DFT results

Within PET-OMAD-S (machine-learned potential), tetragonal Zr<sub>5</sub>MoSi<sub>4</sub> (zirconium molybdenum silicide) (space group P4/m, tetragonal) is found to have a formation enthalpy of -0.9 eV per atom.
Within SevenNet-0 (machine-learned potential), CsCl-type CdO is found to have a formation enthalpy of -0.6 eV per atom. In experiments on CdO (Fm-3m), the formation enthalpy is -258.35 kJ/mol (single crystal, 298 K).
Within PET-OMAD-S (machine-learned potential), In5P3As2 (space group C2) is found to have a formation enthalpy of -0.2 eV per atom.
Within r2SCAN+SOC, Pt6ZnGa (space group Cmmm) is found to have a formation enthalpy of -0.3 eV per atom.
Within r2SCAN, monoclinic Ca<sub>2</sub>AlGaO<sub>5</sub> (calcium aluminum gallium oxide) (space group Cm, monoclinic) is found to have a formation enthalpy of -2.9 eV per atom.
Within LDA, Au5Pt3 (space group P4/mmm) (remark: doubtful: it includes the strain energy of another functional's geometry) is found to have a formation enthalpy of 0.1 eV per atom.
tetragonal Zn<sub>2</sub>SnO<sub>4</sub> (zinc tin oxide) (space group I-42m, tetragonal) was studied in PBEsol+D3(BJ) (remark: doubtful: it includes the strain energy of another functional's geometry), where its formation enthalpy equals -1.4 eV per atom.
Within MACE-MPA-0 (machine-learned potential), tetragonal TiNb<sub>2</sub>Cr intermetallic (space group P4/mmm, tetragonal) is found to have a formation enthalpy of 0.1 eV per atom.
cubic MnRhPtAl intermetallic (space group F-43m, cubic) was studied in WC, where its formation enthalpy equals -0.7 eV per atom.
Within r2SCAN+D4, monoclinic Ag<sub>2</sub>BrH<sub>6</sub>IN<sub>2</sub> (space group Pm, monoclinic) is found to have a formation enthalpy of -0.4 eV per atom.
Within OFR2, orthorhombic Al<sub>2</sub>SSe<sub>3</sub>Sn<sub>2</sub> (space group Fmm2, orthorhombic) is found to have a formation enthalpy of -0.7 eV per atom.
cubic AgGeSb (space group P2<sub>1</sub>3, cubic) was studied in PBEsol, where its formation enthalpy equals 0.2 eV per atom.
hexagonal AsC<sub>2</sub>SiTa<sub>4</sub> (space group P-6m2, hexagonal) was studied in PBEsol, where its formation enthalpy equals -0.6 eV per atom.
Within BEEF-vdW, rhombohedral HfZrGe<sub>2</sub> (hafnium zirconium germanide) (space group R-3m, rhombohedral) is found to have a formation enthalpy of -0.6 eV per atom.
monoclinic Cl<sub>2</sub>F<sub>4</sub>Rb<sub>2</sub>Ti (space group C2/m, monoclinic) was studied in r2SCAN, where its formation enthalpy equals -3.0 eV per atom.
Within PBEsol, orthorhombic V<sub>3</sub>MoSi<sub>2</sub> (vanadium molybdenum silicide) (space group Cmmm, orthorhombic) is found to have a formation enthalpy of -0.4 eV per atom.
monoclinic Sr<sub>2</sub>CaPd<sub>3</sub>Si<sub>6</sub> (strontium calcium palladium silicide) (space group C2/m, monoclinic) was studied in HSE06, where its formation enthalpy equals -0.6 eV per atom.
epsilon-CW<sub>2</sub> was studied in WC (remark: doubtful: it includes the strain energy of another functional's geometry), where its formation enthalpy equals -0.1 eV per atom. In the lab, CW2 (hexagonal) shows a formation enthalpy of -26.4 kJ/mol (298 K).
orthorhombic CN<sub>3</sub>NbW<sub>3</sub> (space group Pmm2, orthorhombic) was studied in r2SCAN+SOC, where its formation enthalpy equals -0.5 eV per atom.
Within r2SCAN+D3(BJ)-ATM, triclinic Y<sub>3</sub>CuO<sub>6</sub> (yttrium copper oxide) (space group P-1, triclinic) is found to have a formation enthalpy of -3.1 eV per atom.
Within PBEsol, BaLaS2F (space group P4/nmm) is found to have a formation enthalpy of -2.7 eV per atom.
Within PBEsol, tetragonal Ag<sub>2</sub>CuSi (silver copper silicide) (space group P4/mmm, tetragonal) is found to have a formation enthalpy of 0.2 eV per atom.
Within AM05, hexagonal AsSSc<sub>2</sub> (space group P6<sub>3</sub>/mmc, hexagonal) (remark: doubtful: it includes the strain energy of another functional's geometry) is found to have a formation enthalpy of -1.7 eV per atom.
monoclinic Ni<sub>4</sub>Au intermetallic (space group C2/m, monoclinic) was studied in PBEsol (remark: doubtful: it relaxed to a cell whose proportions differ from the given one's by over 8%), where its formation enthalpy equals 0.2 eV per atom.